At the N12-SX level, the (110) surface of LaTaO4 (Cmc21) (11.4 Å film) shows a theoretical band gap of 5.5 eV.

At the LAK level, a neutral Sb self-interstitial in orthorhombic ordered Ga$_{0.25}$Al$_{0.75}$Sb (Amm2) (32-atom supercell, referenced to the pure elements) (remark: doubtful: it includes the strain energy of another functional's geometry) shows a formation energy of 4.0 eV.

According to GGA-PBEsol, the (10-10) surface of NbCo2 (P63/mmc) (8.2 Å film) has a mean distance to the nearest neighbour of 2.409 Å, a distance between the film's outermost nuclei of 6.860 Å and a shortest distance between two atoms of 2.228 Å.

At the PET-OMat-S (machine-learned potential) level, the (101) surface of ZrMnGe2 (P4/nmm) (10.4 Å film) shows a surface energy of 1.6 J/m2.

At the MACE-MPA-0 (machine-learned potential) level, cubic Cr$_{2}$CoGe (F$\bar{4}$3m) shows a volume of 12 Å³/atom.

At the r²SCAN level, monoclinic Rb$_{2}$NiAs$_{2}$ (C2/c) shows a lattice constant a of 6.883 Å, a lattice constant b of 14.25 Å and a lattice constant c of 5.922 Å.

At the HSE level, Pt at the Rh position (site 1 of 2) in orthorhombic MoRh$_{2}$ (Pnma) (1/16 substitution) (remark: doubtful: it includes the strain energy of another functional's geometry) shows a substitution energy of -0.1 eV.

At the GLLB-SC level, tetragonal Ru$_{2}$Si$_{3}$ shows a theoretical band gap of 0.4 eV. Measurements on Ru2Si3 (P-4c2) find a band gap of 0.44 eV (tetragonal, high-temperature phase, above 1200 K, high-temperature resistivity).

According to LDA, Si at the Fe position (next to 8 Fe) in D03 Fe$_{3}$Ga (16.7% Si doping) has a density of states within about 0.4 eV of the Fermi level of 0.901 states/eV per atom, a spin polarisation near the Fermi level of 15.07 %, a net spin moment of the cell of 2.593 μB and a largest spin moment on one atom of 2.122 μB.

At the SOGGA level, tetragonal CaRh$_{2}$GaSi (100) (P4/nmm) (slab thickness = 4.1 Å) (remark: doubtful: it includes the strain energy of another functional's geometry) shows a surface energy of 1.6 J/m2.

At the MACE-MPA-0 (machine-learned potential) level, tetragonal Ta$_{6}$CrRu (I4/mmm) shows a formation energy of -0.1 eV/atom.

According to r²SCAN, the (100) surface of Ba2CdSb2 (Cmc21) (4.9 Å film) has an ionization energy of 2.8 eV.